Computed values

formula	symmetry	system	method	remark	result
baddeleyite-type HfO2	-	Al_Hf–H_i center, net spin 1 μB at charge +1 and 0 μB at charge 0	HSE06 hybrid DFT	the same atoms are lower as another defect	generalised configuration coordinate offset ΔQ between the +1 and 0 charge states 2.95 amu^½ Å; largest shift in atomic position between the relaxed +1 and 0 charge states 0.17 Å
β-Si3N4	-	Zn_Si, net spin 1 μB at charge +1 and 2 μB at charge 0	r2SCAN meta-GGA	the spin is unsure; one charge would lose its carrier to a band	generalised configuration coordinate offset ΔQ between the +1 and 0 charge states 3.85 amu^½ Å; largest shift in atomic position between the relaxed +1 and 0 charge states 0.70 Å
α-quartz SiO2	P3221, No. 154	Os_Si, net spin 0 μB at charge 0 and 1 μB at charge -1, in a metastable form at charge -1	HSE06 hybrid DFT	the spin is unsure; a lower electronic state was found	generalised configuration coordinate offset ΔQ between the 0 and -1 charge states 5.62 amu^½ Å; largest shift in atomic position between the relaxed 0 and -1 charge states 0.52 Å